Computed values

compound; space group; case; lab value; theory; remark; result
CdHgMgS₄Zn; No. 25; -; -; SCAN+rVV10; -; reciprocal of the direction-averaged inverse hole effective mass 0.448 m0
BeAs2; C2/c; -1.6% biaxial strain in the (001) plane; -; LAK; -; reciprocal of the direction-averaged inverse hole effective mass 0.219 m0
delafossite copper gallium oxide; No. 166; +0.75% uniaxial strain parallel to [11-20]; -; DFT-PBEsol; doubtful; reciprocal of the direction-averaged inverse hole effective mass 1.442 m0
C₄H₆N₄O₃Se₂; No. 2; -; -; r2SCAN+D3(BJ); doubtful; reciprocal of the direction-averaged inverse hole effective mass 5.956 m0
Ca₂O₄Ti; No. 139; -; -; DFT-PBEsol; -; reciprocal of the direction-averaged inverse hole effective mass 1.347 m0
cubic lead titanate; -; -; -; DFT-r2SCAN; -; reciprocal of the direction-averaged inverse hole effective mass 0.452 m0
BiO₃Sc; No. 9; uniaxial ε_[001] = +1.5%, ε_⊥ = 0; -; DFT-r2SCAN; doubtful; reciprocal of the direction-averaged inverse hole effective mass 1.903 m0
In₂PbS₅; No. 1; same cell size and shape as In₂SnS₅; -; TM; -; reciprocal of the direction-averaged inverse hole effective mass 0.747 m0
AsRuS; No. 4; -; -; GLLB-SC; -; reciprocal of the direction-averaged inverse hole effective mass 1.085 m0
C₄H₆N₂Te₃; No. 14; -; -; r2SCAN+D4; -; reciprocal of the direction-averaged inverse hole effective mass 1.565 m0
cinnabar-type mercury selenide; No. 154; shear strain of +1.2% between the [11-20] and [1-100] directions; unstrained HgSe (zinc blende, F-43m): hole mass 0.78 m_e; optB88-vdW; -; reciprocal of the direction-averaged inverse hole effective mass 2.772 m0
Ag₂Bi₂NaRb₃; No. 6; -; -; optB88-vdW; doubtful; reciprocal of the direction-averaged inverse hole effective mass 1.823 m0
Y2MnS4; Fd-3m; +3% uniaxial strain along [001], other dimensions held; -; rSCAN; -; "reciprocal of the direction-averaged inverse hole effective mass 0.528 m0; largest atomic spin magnetic moment 4.400 Bohr magnetons"
KLi₄Rb₃Te₄; No. 107; biaxially strained by -1.5% in the (001) plane; -; DFT (LDA); -; reciprocal of the direction-averaged inverse hole effective mass 0.671 m0
Ge₆SSe₃Te₂; No. 156; biaxially strained by +3% in the (0001) plane; -; GLLB-SC; -; reciprocal of the direction-averaged inverse hole effective mass 0.194 m0
HgSeSn; No. 160; -; -; DFT-r2SCAN; doubtful; reciprocal of the direction-averaged inverse hole effective mass 1.092 m0